First-principles data

crystal & space group & theory & energy of formation [eV per atom] \\
\hline
ordered KTa₀.₅Nb₀.₅O₃ & Pmm2 & DFT (PBEsol) & -2.70 \\